Computed values

At the DFT-r2SCAN level, In6Ga [Pbcm] shows a density of 7.07 g/cm³ and a states at Fermi level of 0.39 per eV per atom.

According to r2SCAN+rVV10, BaCu2SiTe4 [Cc, No. 9] has a density of 5.61 g/cm³, an energy above competing phases of 31 meV/atom and a cohesive energy of 3.76 eV/atom.

According to r2SCAN+rVV10, (NO)(PF6) [R3, No. 146] has a density of 2.82 g/cm³, an energy above competing phases of -26 meV/atom and a cohesive energy of 3.93 eV/atom.

At the r2SCAN+rVV10 level, K4Hf2(O2)F10 [C2/m, No. 12] shows a density of 3.86 g/cm³, an energy above competing phases of 148 meV/atom and a cohesive energy of 5.09 eV/atom.